Calculations on a freestanding sheet of Ca2SCl2 [R-3m] (layer number N = 1) with rev-vdW-DF2 yield an ionization potential (IP) of 7.23 eV.
With HSE06, we obtain for the (100) facet of SnPb2Se3 [Cmmm] (9.1 Å thin film) an ionization potential (IP) of 4.34 eV.
With r2SCAN+D3(BJ), we obtain for the (010) facet of Bi3AsS3 [P2_1/m] (10.3 Å thin film) an ionization potential (IP) of 4.74 eV.
With HSE06, we obtain for a neutral vacancy on the selenium sublattice (4-fold site) in a sheet of ScSe2 (simulation box of 36 atoms) an ionization potential (IP) of 6.49 eV.
Calculations on the (001) facet of CaLiAs [P4/nmm] (13.7 Å thin film) with LAK yield an ionization potential (IP) of 2.84 eV.
With r2SCAN, we obtain for the (11-20) facet of BiZnSrH [P3m1] (6.7 Å thin film) an ionization potential (IP) of 4.32 eV.
Calculations on the (100) facet of SnZrS4 [P2_1] (12.5 Å thin film) with PBEsol yield an ionization potential (IP) of 6.49 eV.
Calculations on the (11-20) surface of Sc2Te3 [R-3] (14.1 Å film) with EV93 yield an ionization potential (IP) of 5.15 eV.
With r2SCAN+rVV10, we obtain for the (0001) facet of CrInO3 [R-3] (9.4 Å thin film) an ionization potential (IP) of 4.59 eV.
Calculations on a freestanding sheet of Y2GeCl2 [R-3m] (N = 3 layers) with r2SCAN+D3(BJ) yield an ionization potential (IP) of 4.41 eV.
With HISS, we obtain for the (110) facet of Tl5LaS4 [C2/m] (8.1 Å thin film) an ionization potential (IP) of 5.57 eV.
Calculations on the (110) facet of AlRbS2 [Ama2] (5.2 Å thin film) with r2SCAN yield an ionization potential (IP) of 5.31 eV.
Calculations on a slab model of the (001) surface of GeO2 (germanium dioxide) (with a thickness of about 10 Å) with r2SCAN yield an ionization potential (IP) of 8.03 eV.
Calculations on a freestanding sheet of ordered GaSe0.5S0.5 with PBEsol yield an ionization potential (IP) of 6.06 eV.
With PBEsol, we obtain for a (100) film of AgZn2GaS4 (about 11 Å thick ({110} on the underlying tetragonal axes), with O for the outermost S) an ionization potential (IP) of 6.54 eV.
Calculations on the (11-20) surface of In4P3As [R3m] (10.5 Å film) with r2SCAN yield an ionization potential (IP) of 5.32 eV.
With LDA, we obtain for the (100) facet of PbCs2Br4 [C2/m] (6.2 Å thin film) an ionization potential (IP) of 5.28 eV.
Calculations on a sheet of HfZrSnS6 [R3] (1 layer) with HSE12 yield an ionization potential (IP) of 7.49 eV.
Calculations on the (010) facet of HfBa2OS3 [Immm] (5.0 Å thin film) with HSEsol yield an ionization potential (IP) of 5.33 eV.
With r2SCAN, we obtain for the (010) facet of NiWO4 (nickel tungstate) [P2_1/c] (4.7 Å thin film) an ionization potential (IP) of 7.98 eV.
With PBEsol, we obtain for the (11-20) facet of BiMgBaH [P3m1] (4.8 Å thin film) an ionization potential (IP) of 3.59 eV.
Calculations on the (001) facet of AuRbSeS2 [C2/c] (13.7 Å thin film) with r2SCAN yield an ionization potential (IP) of 5.10 eV.
Calculations on the (001) surface of K2TiBr4I2 [C2/m] (18.7 Å film) with PBEsol yield an ionization potential (IP) of 5.95 eV.
With HSE06, we obtain for a neutral vacancy on the molybdenum sublattice (next to 1 S, 2 Se and 3 Te) in a sheet of Mo2SSeTe2 (simulation box of 36 atoms) (remark: doubtful) an ionization potential (IP) of 5.25 eV.